Computed values

We ran r2SCAN+U+rVV10 on CoHPO3 in R-3, no. 148 and found that its mass per unit volume is 3.56 g/cc and its formation energy with respect to competing phases is 41 meV atom⁻¹.
We ran r2SCAN+rVV10 on BaSrBi6 in Fm-3m and found that its mass per unit volume is 9.46 g/cc, its formation energy with respect to competing phases is 47 meV atom⁻¹, its energy of cohesion is 2.96 eV atom⁻¹ and its N(EF) is 0.50 per eV per atom.
We ran r2SCAN on Al16Pd7Sc6 in Fm-3m, no. 225 and found that its mass per unit volume is 4.96 g/cc, its formation energy with respect to competing phases is 81 meV atom⁻¹, its energy of cohesion is 4.50 eV atom⁻¹ and its N(EF) is 0.55 per eV per atom.
We ran r2SCAN0 on SrSc7In7SnF48 in P1 and found that its mass per unit volume is 3.63 g/cc and its formation energy with respect to competing phases is 25 meV atom⁻¹.
When Fe3YSi2 in P6/mmm, no. 191 is calculated with r2SCAN, the mass per unit volume is 6.03 g/cc, the formation energy with respect to competing phases is 35 meV atom⁻¹, the energy of cohesion is 5.03 eV atom⁻¹ and the N(EF) is 0.20 per eV per atom.
When Nb3As in Pm-3n, no. 223 is calculated with r2SCAN, the mass per unit volume is 8.72 g/cc, the energy of cohesion is 5.95 eV atom⁻¹ and the N(EF) is 0.358 per eV per atom.
We ran r2SCAN on Ta2WSi in P42/nbc and found that its mass per unit volume is 14.79 g/cc, its formation energy with respect to competing phases is 96 meV atom⁻¹, its energy of cohesion is 7.52 eV atom⁻¹ and its N(EF) is 0.32 per eV per atom.
We ran r2SCAN on Al6Co17Fe9 in Fm-3m, no. 225 and found that its mass per unit volume is 7.57 g/cc, its formation energy with respect to competing phases is -1 meV atom⁻¹, its energy of cohesion is 4.84 eV atom⁻¹ and its N(EF) is 0.16 per eV per atom.
We ran HSEsol on Nb7BiBa8K8S32 in Pm, no. 6 and found that its mass per unit volume is 3.45 g/cc and its formation energy with respect to competing phases is 30 meV atom⁻¹.
When Ga4SbAsP2 in Pmn21, no. 31 is calculated with r2SCAN+rVV10, the mass per unit volume is 4.95 g/cc, the formation energy with respect to competing phases is 43 meV atom⁻¹ and the energy of cohesion is 3.51 eV atom⁻¹.
When AlAuS2 in P63/mmc, no. 194 is calculated with r2SCAN, the mass per unit volume is 6.17 g/cc and the energy of cohesion is 4.09 eV atom⁻¹.
When AlCuMgLi in F-43m, no. 216 is calculated with r2SCAN, the mass per unit volume is 3.46 g/cc, the formation energy with respect to competing phases is 5 meV atom⁻¹, the energy of cohesion is 2.90 eV atom⁻¹ and the N(EF) is 0.23 per eV per atom.